Task: estimate the scalar-relativistic LDA result for the isolated neutral Fe–In diatomic system (lowest state found, referenced to the free atoms) (remark: not checked against measurements).
Answer: interaction energy at a separation of 0.7 Å 594.7 eV, interaction energy at a separation of 0.8 Å 358.4 eV, interaction energy at a separation of 0.9 Å 227.3 eV, interaction energy at a separation of 1 Å 147.0 eV, interaction energy at a separation of 1.1 Å 95.27 eV and interaction energy at a separation of 1.2 Å 60.80 eV

Task: estimate the scalar-relativistic Hartree-Fock result for an isolated pair of neutral Kr and Ta atoms (lowest electronic state found, relative to the separate atoms) (remark: not checked against measurements; lacks spin-orbit coupling, which matters here).
Answer: interaction energy at a separation of 1.8 Å 11.25 eV, interaction energy at a separation of 2 Å 5.522 eV, interaction energy at a separation of 2.2 Å 2.761 eV, interaction energy at a separation of 2.4 Å 1.460 eV, interaction energy at a separation of 2.6 Å 0.858 eV and interaction energy at a separation of 2.8 Å 0.579 eV

Q: What does scalar-relativistic Hartree-Fock give for the isolated neutral Mg–Fe diatomic system (lowest state found, referenced to the free atoms) (remark: not checked against measurements)?
A: The interaction energy at a separation of 0.45 Å is 859.9 eV, the interaction energy at a separation of 0.5 Å is 632.0 eV, the interaction energy at a separation of 0.6 Å is 369.1 eV, the interaction energy at a separation of 0.7 Å is 233.3 eV, the interaction energy at a separation of 0.8 Å is 151.0 eV and the interaction energy at a separation of 0.9 Å is 96.48 eV.

Q: What does scalar-relativistic LDA give for the isolated neutral Li–Mn diatomic system (lowest state found, referenced to the free atoms) (remark: not checked against measurements)?
A: The interaction energy at a separation of 0.7 Å is 62.71 eV, the interaction energy at a separation of 0.8 Å is 37.22 eV, the interaction energy at a separation of 0.9 Å is 22.10 eV, the interaction energy at a separation of 1 Å is 13.40 eV, the interaction energy at a separation of 1.1 Å is 8.513 eV and the interaction energy at a separation of 1.2 Å is 5.814 eV.

Task: estimate the scalar-relativistic CCSD(T) result for an isolated pair of neutral F and Au atoms (lowest electronic state found, relative to the separate atoms) (remark: not checked against measurements).
Answer: interaction energy at a separation of 1.2 Å 24.19 eV, interaction energy at a separation of 1.3 Å 12.65 eV, interaction energy at a separation of 1.4 Å 5.669 eV, interaction energy at a separation of 1.5 Å 1.551 eV, interaction energy at a separation of 1.6 Å -0.804 eV and interaction energy at a separation of 1.8 Å -2.701 eV

Task: estimate the scalar-relativistic r2SCAN result for an isolated pair of neutral Na and Mn atoms (lowest electronic state found, relative to the separate atoms) (remark: not checked against measurements).
Answer: interaction energy at a separation of 2.8 Å -0.198 eV

Task: estimate the scalar-relativistic LDA result for the isolated neutral Ni–Re diatomic system (lowest state found, referenced to the free atoms) (remark: not checked against measurements; lacks spin-orbit coupling, which matters here).
Answer: interaction energy at a separation of 1.6 Å 2.072 eV, interaction energy at a separation of 1.8 Å -2.464 eV and interaction energy at a separation of 2 Å -3.822 eV

Task: estimate the scalar-relativistic Hartree-Fock result for the isolated neutral Si–W diatomic system (lowest state found, referenced to the free atoms) (remark: not checked against measurements; lacks spin-orbit coupling, which matters here).
Answer: interaction energy at a separation of 0.9 Å 191.9 eV, interaction energy at a separation of 1 Å 123.4 eV, interaction energy at a separation of 1.1 Å 79.60 eV, interaction energy at a separation of 1.2 Å 51.92 eV, interaction energy at a separation of 1.3 Å 33.73 eV and interaction energy at a separation of 1.4 Å 22.03 eV

Q: What does scalar-relativistic MP2 give for the isolated neutral Al–Tc diatomic system (lowest state found, referenced to the free atoms) (remark: not checked against measurements)?
A: The interaction energy at a separation of 2.2 Å is -0.841 eV.

Q: What does scalar-relativistic MP2 give for the isolated neutral Co–Re diatomic system (lowest state found, referenced to the free atoms) (remark: not checked against measurements)?
A: The interaction energy at a separation of 0.3 Å is 11010.1 eV and the interaction energy at a separation of 0.35 Å is 7267.7 eV.

Q: What does scalar-relativistic MP2 give for an isolated pair of neutral O and La atoms (lowest electronic state found, relative to the separate atoms) (remark: not checked against measurements)?
A: The interaction energy at a separation of 0.7 Å is 300.8 eV, the interaction energy at a separation of 0.8 Å is 183.4 eV, the interaction energy at a separation of 0.9 Å is 106.5 eV, the interaction energy at a separation of 1 Å is 58.87 eV, the interaction energy at a separation of 1.1 Å is 30.47 eV and the interaction energy at a separation of 1.2 Å is 13.73 eV.

Q: What does scalar-relativistic Hartree-Fock give for the isolated neutral Mg–Br diatomic system (lowest state found, referenced to the free atoms) (remark: not checked against measurements)?
A: The interaction energy at a separation of 2 Å is -1.416 eV and the interaction energy at a separation of 2.2 Å is -2.310 eV.

Task: estimate the scalar-relativistic PBE0 result for the isolated neutral B–I diatomic system (lowest state found, referenced to the free atoms) (remark: not checked against measurements).
Answer: interaction energy at a separation of 1.1 Å 38.86 eV, interaction energy at a separation of 1.2 Å 24.42 eV, interaction energy at a separation of 1.3 Å 14.49 eV, interaction energy at a separation of 1.4 Å 7.770 eV, interaction energy at a separation of 1.5 Å 3.306 eV and interaction energy at a separation of 1.6 Å 0.393 eV

Q: What does scalar-relativistic LDA give for an isolated pair of neutral Be and As atoms (lowest electronic state found, relative to the separate atoms) (remark: not checked against measurements)?
A: The interaction energy at a separation of 0.35 Å is 769.8 eV, the interaction energy at a separation of 0.4 Å is 561.9 eV, the interaction energy at a separation of 0.45 Å is 414.4 eV, the interaction energy at a separation of 0.5 Å is 306.5 eV, the interaction energy at a separation of 0.6 Å is 171.8 eV and the interaction energy at a separation of 0.7 Å is 101.4 eV.

Task: estimate the scalar-relativistic PBE0 result for the isolated neutral Be–Pt diatomic system (lowest state found, referenced to the free atoms) (remark: not checked against measurements; lacks spin-orbit coupling, which matters here).
Answer: interaction energy at a separation of 1.3 Å 5.118 eV, interaction energy at a separation of 1.4 Å 1.405 eV, interaction energy at a separation of 1.5 Å -0.893 eV and interaction energy at a separation of 1.6 Å -2.255 eV

Task: estimate the scalar-relativistic MP2 result for the isolated neutral H–Sb diatomic system (lowest state found, referenced to the free atoms) (remark: not checked against measurements).
Answer: interaction energy at a separation of 0.25 Å 675.4 eV, interaction energy at a separation of 0.3 Å 456.6 eV, interaction energy at a separation of 0.35 Å 316.0 eV, interaction energy at a separation of 0.4 Å 223.8 eV, interaction energy at a separation of 0.45 Å 162.5 eV and interaction energy at a separation of 0.5 Å 120.8 eV